- ZnCu8Ca7O16 (space group P4mm): HSE calculated E_gap 2.3 eV
- NbYCa2O6 (space group P21/c): G0W0 with spin-orbit coupling calculated E_gap 5.6 eV
- Na4Mg4CoBi3 (space group C2/m): r²SCAN calculated E_gap 0.0 eV
- NiGd4Ge3O13 (space group P63): HSE calculated E_gap 5.0 eV
- GaS (space group P-62c): HSE calculated E_gap 2.6 eV; vs expt.: GaS (hexagonal, P63/mmc): band gap = 2.59 eV (indirect)
- Al2Ga2Ge4TeSe3 (space group R3m), start: r²SCAN: GW (G0W0 from r²SCAN) calculated E_gap 1.4 eV
- In17AgSb6S36 (space group Pm): HSEsol calculated E_gap 0.9 eV
- YWN3 (space group Pna21): HSE calculated E_gap 2.1 eV
- InGaAl2N4 (space group I-4): HSE calculated E_gap 3.4 eV
- In4HfRu(BO3)6 (space group P-1): HSE calculated E_gap 2.2 eV
- AlBeCuO3 (space group R-3m): HSE calculated E_gap 3.7 eV
- Ga4Ge3O12 (space group P2/m): HSE calculated E_gap 4.0 eV
- Sc2Ca2O5 (space group Pnma): HSE calculated E_gap 5.3 eV
- Sr2CaZnGaAsO4 (space group P4/nmm): HSE calculated E_gap 1.3 eV
- IrBiSe (space group Pbca): HSE calculated E_gap 1.2 eV
- ScRbTe2 (space group R-3m): r²SCANh calculated E_gap 1.6 eV